Calculated properties

Calculations on monoclinic TlGe3TeI5 [Pm, monoclinic] with HSE06 with spin-orbit coupling yield a Rashba coefficient of the conduction edge in HSE06 of 0.20 eV Å, a share of the conduction edge's spins on one axis in HSE06 of 85 %, an overall share of the conduction edge's spins on one axis in HSE06 of 83 %, a valley splitting of the valence edge in HSE06 of 0.000 meV and an excess of the least direct gap over the band gap with spin-orbit coupling in HSE06 of 0.21 eV. Calculations on tetragonal Cs2Ag2ZrTe4 [P4_2/mcm, tetragonal] (temperature: 300) with Boltzmann equation in PET-MAD, on a structure that the potential relaxed and DFT didn't yield a share of the lattice thermal conductivity that is tunnelling between modes at 300 K by the Boltzmann equation in a learned potential of 11 %, a share of the heat-carrying phonons' scattering that is by four-phonon collisions at 300 K by the Boltzmann equation in a learned potential of 20 % and a free path beyond which half of the heat is carried at 300 K by the Boltzmann equation in a learned potential of 15.7 nm.